First-principles data

| Compound | Symmetry | System | Functional | Remark | Maximum zone-center phonon frequency (no LO-TO splitting) [1/cm] |
|---|---|---|---|---|---|
| monoclinic NaO<sub>3</sub> | P2<sub>1</sub>, #4 | -0.5% uniaxial strain along [001] | r²SCAN | doubtful: the differences between the cells may be largely numerical noise or rounding; without LO-TO splitting | 1083 |
| tetragonal BiTi<sub>2</sub> | I4/mmm, #139 | +1% biaxial strain in the (100) plane | r²SCAN | without LO-TO splitting | 274 |
| monoclinic AlBiGaSb | Cc, #9 | - | SOGGA | without LO-TO splitting | 307 |
| rhombohedral ordered ScTe<sub>0.5</sub>S<sub>0.5</sub> | R3m, #160 | -2% biaxial strain in the (11-20) plane | GGA-PBEsol | without LO-TO splitting | 375 |
| rhombohedral F<sub>6</sub>RbW | R-3, #148 | on the lattice of RbCrF6 | GGA-PBEsol | without LO-TO splitting | 681 |
| tetragonal ordered W<sub>0.5</sub>Mo<sub>0.5</sub>Ru | P4/mmm, #123 | - | GGA-PBEsol | without LO-TO splitting | 218 |
| Ba2TaSnO6 | P4/mmm | +0.75% uniaxial strain along [110] | r²SCAN | without LO-TO splitting | 639 |
| CsTlO2 | R-3m | - | SevenNet-0 (machine-learned potential) | without LO-TO splitting | 363 |
| rhombohedral Pb<sub>2</sub>S<sub>3</sub>SeSn<sub>2</sub> | R-3m, #166 | - | MACE-MPA-0 (machine-learned potential) | without LO-TO splitting | 241 |
| tetragonal ordered Ba<sub>0.5</sub>Ca<sub>0.5</sub>O | P4/mmm, #123 | - | HSE12 | without LO-TO splitting | 362 |
| orthorhombic GeS<sub>2</sub> | Fdd2, #43 | +4.5% shear strain between [001] and [010] | r²SCAN | without LO-TO splitting | 434 |
| α-O | C2/m | at 1.5 GPa | rVV10 | without LO-TO splitting | 1500 |